Calculated properties

We ran LDA on Ga$_3$PN$_2$ (Cmc2$_1$) (remark: doubtful: it includes the strain energy of another functional's geometry) and found that its alloy formation enthalpy from the P3m1 parent compounds GaP and GaN is 123.9 meV per atom.